Formula  Space group  Case  experimental value  Functional  Remark  Result
trigonal In3GaB2As6  P3m1, trigonal  -  -  r2SCAN meta-GGA  without LO-TO splitting  ω_max(Γ) 642 cm⁻¹
cubic LiTaF6  Fm-3m, cubic  -  -  MS2  -  heat of formation -3.1 eV/atom
cubic Au3Cu  Pm-3m, cubic  (110) plane strained biaxially by +1%  unstrained Au3Cu (ordered L1_2, Pm-3m): band gap = 0 eV (metallic, no gap)  HSE06 hybrid DFT  -  calculated bandgap 0.0 eV
tetragonal La2RhCuC  P4/mmm, tetragonal  -  -  r2SCAN meta-GGA  -  average DOS within approximately ±0.2 eV of the Fermi level 0.406 states/eV per atom; free-carrier plasma energy averaged over all directions 3.890 eV; Drude ħω_p (ab-plane component) 3.691 eV; unscreened plasma frequency along c 4.260 eV; orientation-averaged ρλ product 19.35 10⁻¹⁶ Ω m²; ρλ perpendicular to the c-axis 20.84 10⁻¹⁶ Ω m²
monoclinic HfSnSe2Te2  C2/m, monoclinic  (100) plane strained biaxially by +1%  -  rVV10  -  longest center-to-vertex distance in the Sn coordination polyhedron 3.027 Å; εzz (z normal to the (100) plane) -1.116 %
tetragonal SrGeSSe  P4/mmm, tetragonal  -  -  r2SCAN0  -  V/N 25 A^3/atom
GeSe2  C222  on the lattice of SiSe2  unstrained GeSe2 (amorphous): optical gap = 2.2 eV (optical absorption)  SCAN+rVV10  -  calculated bandgap 0.2 eV
rhombohedral V3Mo2  R-3m, rhombohedral  -  -  r2SCAN meta-GGA  -  V/N 14 A^3/atom
triclinic Li2AlInSeS3  P1, triclinic  -  -  DFT (PBEsol)  -  arithmetic mean of the Voigt and Reuss shear moduli 17.74 GPa; modulus of elasticity (Hill average) 46.55 GPa; max. Γ phonon freq. (computed cell) 426.7 cm⁻¹; ΔH_mix relative to Li2Al2SeS3 (C2) and Li2In2SeS3 (C2) -0.838 meV atom⁻¹; Poisson's ratio (Hill) 0.312; longitudinal wave speed cL in a polycrystal 4.534 km s⁻¹
rhombohedral GeSi3  R-3, rhombohedral  +1% strain along [0001], no Poisson relaxation  -  HSE06 hybrid DFT  doubtful  calculated minimum direct band gap 0.242 eV
cubic AgTl2AlF6  Fm-3m, cubic  -  -  HSE06 hybrid DFT  -  V/N 16 A^3/atom
tetragonal TaPd2Ni  P4/mmm, tetragonal  -  -  r2SCAN meta-GGA  -  V/N 14 A^3/atom
monoclinic CdHgZn2Te4  Cm, monoclinic  uniaxial [100] strain of +1%  -  r2SCAN meta-GGA  -  V/N 32 A^3/atom
orthorhombic AuPt3  Pmmm, orthorhombic  constrained to the RhPt3 lattice  -  HSE06 hybrid DFT  -  average DOS within approximately ±0.2 eV of the Fermi level 0.891 states/eV per atom; mean Fermi speed 4.443 10⁵ m/s
PtZr2S3Se3  P3m1  -  -  HSE06+D3(BJ)  -  V/N 21 A^3/atom
tetragonal Li6SbAs  P4/mmm, tetragonal  1/1 SL  -  DFT-LDA  -  reciprocal of the direction-averaged inverse hole effective mass 0.304 m0
A15 V3Al  -  -  -  DFT (PBEsol)  -  softest optical mode frequency at q = 0 (negative if unstable) 40.15 cm⁻¹
Ca2ScTaO6  I4/m  -  -  DFT (PBEsol)  -  mass density 5.475 g/cm^3; mean distance to the closest neighbouring atom 2.075 Å; a 5.515 Å; lattice constant c 8.020 Å; average Ca-site bond length (8 nearest neighbors) 2.598 Å
CuHfN2  P3m1  -  -  r2SCAN meta-GGA  -  softest optical mode frequency at q = 0 (negative if unstable) 79.76 cm⁻¹
RuIrGa2  Fm-3m  -  -  DFT (PBEsol)  -  V/N 14 A^3/atom
Sc2GaP  Cmcm  -  -  PET-OMat-S (machine-learned potential)  -  V/N 20 A^3/atom
tetragonal TiAlSe  P4/nmm, tetragonal  constrained to the ZrAlSe lattice  -  r2SCAN meta-GGA  -  softest optical mode frequency at q = 0 (negative if unstable) 72.02 cm⁻¹
tetragonal Cu2ZnI4  I-42m, tetragonal  -  -  GFN1-xTB (tight binding)  -  V/N 33 A^3/atom
triclinic Zn5CdS2Se4  P1, triclinic  -  -  DFT (PBEsol)  without LO-TO splitting  ω_max(Γ) 313 cm⁻¹
tetragonal Sr3CaH8  I4/mmm, tetragonal  -  -  r2SCAN meta-GGA  -  V/N 16 A^3/atom
orthorhombic ScVO2Cl2  Pmm2, orthorhombic  -  -  HSE06+D3(BJ)  -  largest single-site spin moment (m_max) 1.670 μB
monoclinic Ca2MgN2  C2/m, monoclinic  -  -  AM05  -  V/N 17 A^3/atom
tetragonal Nb4CoIr3  I4/mmm, tetragonal  -  -  HSE06 hybrid DFT  -  calculated bandgap 0.0 eV
monoclinic SrGeAs2O8  C2/m, monoclinic  -  -  CHGNet 0.3.0 (machine-learned potential)  -  K0 56 GPa
LaCu4  I4/mmm  -  -  r2SCAN meta-GGA  -  mass density 7.803 g/cm^3; mean distance to the closest neighbouring atom 2.456 Å; a 5.984 Å; lattice constant c 4.673 Å; average Cu-site bond length (9 nearest neighbors) 2.763 Å
monoclinic BiSAt  P2_1/m, monoclinic  uniaxial [100] strain of +1.5%  -  HSE06+D3(BJ)  -  softest optical mode frequency at q = 0 (negative if unstable) 40.77 cm⁻¹
orthorhombic YInO3  -  pressure: 1.5 GPa  -  r2SCAN meta-GGA  -  a 5.801 Å; unit-cell edge length b 8.075 Å; lattice constant c 5.470 Å; mass density 6.526 g/cm^3; mean distance to the closest neighbouring atom 2.160 Å; minimum distance from In to its nearest neighbors 2.127 Å